Computed values

| compound | space group | functional | remark | magnetic moment [μ_B/atom] |
|---|---|---|---|---|
| monoclinic Ge<sub>4</sub>S<sub>5</sub> | C2/m | r²SCAN+rVV10 | - | 0.00 |
| tetragonal NiGa<sub>4</sub>Al<sub>5</sub> | P4/mmm | r2SCAN | - | 0.00 |
| trigonal KMoO<sub>2</sub>F | P3<sub>1</sub>21 | r²SCAN+rVV10 | - | 0.00 |
| tetragonal MgHf<sub>2</sub>ZrN<sub>4</sub> | P4/mmm | r2SCAN | - | 0.00 |
| AlIrO3 | P63/mmc | HSE06 | - | 0.00 |
| CuSbTe2 | P3m1 | r2SCAN | - | 0.00 |
| tetragonal Pb<sub>3</sub>Sn | P4/mmm | r²SCAN+rVV10 | - | 0.00 |
| tetragonal Mg<sub>3</sub>Ga<sub>2</sub>Te<sub>4</sub> | I4<sub>1</sub>/amd | r²SCAN+rVV10 | - | 0.00 |
| TcCr$_3$B$_8$ | Pm, #6 | PBEsol | - | 0.00 |
| hexagonal Ti<sub>2</sub>VAl<sub>5</sub>B<sub>16</sub> | P6/mmm | r2SCAN | - | 0.00 |
| monoclinic PbYBiZrO<sub>6</sub> | Pc | r²SCAN+rVV10 | - | 0.00 |
| WRe9Ru2Os3 | P-62m | r2SCAN | - | 0.00 |
| orthorhombic CsBa<sub>2</sub>Ir | Cmcm | optB86b-vdW | - | 0.00 |
| Sc2WO6 | P21/c | r²SCANh | - | 0.00 |
| tetragonal K<sub>5</sub>MnZrNbO<sub>5</sub>F<sub>6</sub> | P-42<sub>1</sub>m | r²SCAN+rVV10 | - | 0.00 |
| orthorhombic AlBS<sub>3</sub> | Cmc2<sub>1</sub> | HSE06+D3 | - | 0.00 |
| orthorhombic Al<sub>2</sub>O<sub>3</sub> | Cmcm | r2SCAN | - | 0.00 |
| orthorhombic RuInGa<sub>2</sub> | Pmn2<sub>1</sub> | r²SCAN+rVV10 | - | 0.00 |
| rhombohedral Ca<sub>3</sub>La<sub>6</sub>BiP<sub>2</sub>S<sub>6</sub> | R-3 | r2SCAN | - | 0.00 |
| HfNi2Zn | Fm-3m | r2SCAN | - | 0.00 |
| BaCu9Zn4 | I4/mcm | r2SCAN | - | 0.00 |
| monoclinic Fe<sub>2</sub>TiO<sub>5</sub> | Cc | r²SCAN+U | - | 0.00 |
| monoclinic BeP<sub>2</sub> | C2/c | r2SCAN | - | 0.00 |
| monoclinic ordered LiMgGa<sub>0.5</sub>Al<sub>0.5</sub>N<sub>2</sub> | P2<sub>1</sub> | r²SCAN+rVV10 | - | 0.00 |
| monoclinic TiW<sub>18</sub>O<sub>38</sub> | C2 | r²SCAN+U | the magnetic order is undecided | 0.63 |
| triclinic Ge<sub>4</sub>MoO<sub>11</sub> | P-1 | r2SCAN | - | 0.00 |
| hexagonal YNiCu<sub>4</sub> | P-6m2 | r2SCAN | - | 0.00 |
| WMoTeSe3 | Pmn21 | r²SCAN+rVV10 | - | 0.00 |
| tetragonal Na<sub>4</sub>Li<sub>8</sub>Sn<sub>3</sub>Sb | I4/mmm | r2SCAN | - | 0.00 |
| tetragonal ordered In<sub>1.75</sub>Al<sub>0.25</sub>O<sub>3</sub> | I4<sub>1</sub>/acd | r2SCAN | - | 0.00 |
| Cu2CdSiTeS3 | Cm | HSE06 | - | 0.00 |
| rhombohedral RhAlSi<sub>6</sub> | R-3 | r2SCAN | - | 0.00 |